Simulation summary

ScBa$_2$O$_3$F (I4mm) by r2SCAN meta-GGA -> F 2p orbital occupancy per atom 5.8, occupied F 2p band centre relative to the VBM -4.17 eV